Calculated properties

AgHg2AlSe4 (I-42m), (100) surface, 6.0 Å film | HSE06 hybrid DFT | VBM depth below vacuum 6.55 eV
BeZnGe2As4 (I-4), (100) surface, 11.0 Å film | SOGGA | VBM depth below vacuum 4.99 eV
In7GaSe8 (R3m), sheet, 1 layer | HISS (remark: doubtful) | VBM depth below vacuum 6.74 eV
RbCrSe2 (R-3m), (11-20) surface, 7.6 Å film | r2SCAN+rVV10 | VBM depth below vacuum 3.66 eV
Pb4SSe2Te (R3m), (11-20) surface, 4.3 Å film | HSE03 | VBM depth below vacuum 5.10 eV
SrO₂ (strontium peroxide) (Cmcm), (100) slab, 5.2-Å-thick slab | DFT-LDA | VBM depth below vacuum 3.83 eV
Ga₅PSb₄ (Imm2), (010) slab, 10.6-Å-thick slab | DFT-LDA | VBM depth below vacuum 4.76 eV
SnGeS₃ (P2₁/c), ultrathin sheet, 1 layer thick | HSE06 hybrid DFT | VBM depth below vacuum 6.14 eV
K2CuNbSe4 (Fddd), (010) surface, 16.7 Å film | BEEF-vdW | VBM depth below vacuum 4.84 eV
orthorhombic FeLuO₃, (100) slab, 11.0-Å-thick slab | HSE06 hybrid DFT | VBM depth below vacuum 6.05 eV
NaKC₂ (Pnma), (010) slab, 13.6-Å-thick slab | DFT (PBEsol) | VBM depth below vacuum 4.62 eV
SnInS2Br (P21/m), sheet, 2 layers | MS0 | VBM depth below vacuum 6.34 eV
InScSb₆Se₈Te₄, ultrathin sheet | r2SCAN meta-GGA (remark: doubtful) | VBM depth below vacuum 5.78 eV
CsCaI₃ (cesium calcium iodide) (R-3c), (10-10) slab, 7.5-Å-thick slab | HSE06 hybrid DFT | VBM depth below vacuum 6.50 eV
ZrGeO₄ (zirconium germanate) (I4₁/a), (101) slab, 13.3-Å-thick slab | DFT-LDA | VBM depth below vacuum 6.24 eV
Pb3CdSeTe3 (Cm), (010) surface, 4.4 Å film | HSE06 hybrid DFT | VBM depth below vacuum 5.33 eV
AuPS2 (Pm), sheet, 2 layers | DFT-LDA (remark: doubtful) | VBM depth below vacuum 4.72 eV
GaSiO₃ (P-31m), (11-20) slab, 4.7-Å-thick slab | WC (remark: doubtful: the cells may differ in a second way, such as a distortion that only some of them made, so their differences needn't come from the stated change) | VBM depth below vacuum 6.97 eV
GdRbO₂ (R-3m), (11-20) slab, 5.3-Å-thick slab | r2SCAN meta-GGA | VBM depth below vacuum 3.01 eV
GdNaSe₂ (R-3m), (11-20) slab, 8.3-Å-thick slab | HSE06 hybrid DFT | VBM depth below vacuum 5.30 eV
Ag2Se (Pnma), (100) surface, 10.5 Å film | r2SCAN meta-GGA (remark: doubtful: the cells may differ in a second way, such as a distortion that only some of them made, so their differences needn't come from the stated change) | VBM depth below vacuum 5.62 eV
ScBr₃ (scandium bromide) (R-3), ultrathin sheet, N = 4 layers | HSE06+D3 (remark: doubtful: the cell may not be fully relaxed) | VBM depth below vacuum 8.08 eV
AlCrF₆ (R-3), (11-20) slab, 5.0-Å-thick slab | DFT-LDA | VBM depth below vacuum 7.78 eV
GaHgSbTe (R3m), (11-20) slab, 6.6-Å-thick slab | r2SCAN meta-GGA | VBM depth below vacuum 5.08 eV